We ran HSE06 on r²SCAN geometries on a Ga atom (with a share of the trapped electrons; neighbours O at 1.86, 1.87 and 1.92 Å; nearest metal Ga at 2.44 Å; 1.45 Å from the defect) at an O vacancy (charge 0; the missing O was bonded to 2 Ga and 1 Zn; nearest metals Ga at 1.5 Å, Ga at 1.6 Å, Zn at 1.9 Å, Zn at 3.1 Å and Ga at 3.7 Å) in a-InGaZnO$_4$ (low density, 5.24 g/cc) (remark: such values missed their lab check; a learned potential made the glass) and found that its ⁷¹Ga C_Q is 18.5 MHz and its asymmetry η$_Q$ of the quadrupole coupling tensor is 0.71.
We ran r²SCAN with semicore states on a Ga atom (bonded to 4 O at 1.79 to 1.90 Å) in non-crystalline In–Ga–Zn oxide with [In]:[Ga]:[Zn] = 1:2:1 (quenched, defect-free, sample ID 3) (remark: such values missed their lab check; a learned potential made the glass; the sign means little, as η is near 1) and found that its ⁷¹Ga C_Q is -32.7 MHz.
When a Ga atom (bonded to 5 O; 2.95 Å from the defect) at an O vacancy holding two H (charge 0; as two H on metals; the missing O was bonded to 3 In and 1 Zn; nearest metals Zn at 2.1 Å, In at 2.2 Å, In at 2.3 Å, In at 2.5 Å and Zn at 3.1 Å) in non-crystalline In–Ga–Zn oxide with [In]:[Ga]:[Zn] = 4:2:3 is calculated with HSE06 on r²SCAN geometries (remark: such values missed their lab check; a learned potential made the glass), the ⁷¹Ga C_Q is 13.5 MHz.
We ran DFT-r2SCAN on a Ga atom (bonded to 5 O at 1.87 to 1.97 Å) in non-crystalline In–Ga–Zn oxide with [In]:[Ga]:[Zn] = 2:2:1 (quenched, defect-free, sample ID 6) (remark: such values missed their lab check; a learned potential made the glass) and found that its ⁷¹Ga C_Q is 16.2 MHz and its asymmetry η$_Q$ of the quadrupole coupling tensor is 0.20.
When a Ga atom (bonded to 5 O; 3.24 Å from the defect) at an O vacancy holding one H (charge -1; as H on metal; the missing O was bonded to 4 Ga; nearest metals Ga at 1.2 Å, Ga at 1.5 Å, Ga at 3.2 Å, Ga at 3.4 Å and Ga at 3.4 Å) in amorphous Ga2O3 is calculated with DFT-r2SCAN (remark: such values missed their lab check; a learned potential made the glass; metals trap two of the electrons, and in HSE06 such forms are almost never as stable as charge +1), the ⁷¹Ga C_Q is 18.8 MHz and the asymmetry η$_Q$ of the quadrupole coupling tensor is 0.19.
We ran r²SCAN with semicore states on a Ga atom (bonded to 4 O at 1.81 to 1.89 Å) (the higher in coupling of 2 such) in amorphous In-Ga-Zn oxide (In:Ga:Zn = 1:3:2) (defect-free, quenched sample 7) (remark: such values missed their lab check; a learned potential made the glass; the sign means little, as η is near 1) and found that its ⁷¹Ga C_Q is 15.2 MHz.
We ran LAK on r²SCAN geometries on a Ga atom (bonded to 5 O; 3.44 Å from the defect) at interstitial H (charge -1; as H on metal; nearest metals Zn at 1.6 Å, Zn at 1.7 Å, Ga at 2.8 Å, Zn at 3.3 Å and Ga at 3.3 Å) in non-crystalline In–Ga–Zn oxide with [In]:[Ga]:[Zn] = 2:1:2 (remark: such values missed their lab check; a learned potential made the glass; usually not the lowest form at this charge) and found that its ⁷¹Ga C_Q is -15.7 MHz.
When a Ga atom (neighbours O at 1.89, 1.92, 2.04 and 2.05 Å; H at 1.62 Å; nearest metal Ga at 3.09 Å; 1.62 Å from the defect) at an O vacancy holding one H (charge +1; as H on metal; the missing O was bonded to 1 In and 2 Ga; nearest metals Ga at 1.8 Å, In at 2.2 Å, Ga at 2.3 Å, Ga at 3.4 Å and Ga at 3.7 Å) in amorphous In-Ga oxide (In:Ga = 1:5) is calculated with LAK on r²SCAN geometries (remark: such values missed their lab check; a learned potential made the glass), the ⁷¹Ga C_Q is 17.0 MHz and the asymmetry η$_Q$ of the quadrupole coupling tensor is 0.74.
When a Ga atom (bonded to 5 O; 2.08 Å from the defect) at an O vacancy holding one H (charge -1; as H on metal; the missing O was bonded to 2 Ga and 2 Zn; nearest metals Ga at 1.4 Å, Ga at 1.7 Å, Ga at 2.1 Å, Ga at 3.0 Å and Ga at 3.6 Å) in amorphous gallium-zinc oxide (5:1 Ga:Zn) is calculated with HSE06 on r²SCAN geometries (remark: such values missed their lab check; a learned potential made the glass; metals trap two of the electrons, and in HSE06 such forms are almost never as stable as charge +1), the ⁷¹Ga C_Q is -20.0 MHz.